First-principles data

Task: estimate the LAK with a full core hole on r2SCAN geometries result for an O atom (neighbours Ga at 2.00 Å (which has 5 O), Zn at 2.00 Å (4 O), Zn at 2.06 Å (4 O), In at 2.36 Å (6 O)) in InGaZnO4 quenched into the amorphous state at 3 K ps⁻¹ (pristine structure from quench run 3, 1 eV line broadening, absolute energy scale set by the measured peak of ZnO) (remark: such values missed their lab check; a learned potential made the glass).
Answer: leading-edge position of the O K-edge XAS at σ_abs = 0.25 Mb 531.96 eV, centre of gravity of the oxygen K-edge X-ray absorption spectrum over 528–548 eV 538.24 eV, photon energy of the 1st of 3 absorption maxima at the oxygen K edge 533.5 eV, energy position of oxygen K-edge XANES peak 2 of 3 537.0 eV and E_peak (O K-edge absorption, peak 3 of 3) 539.0 eV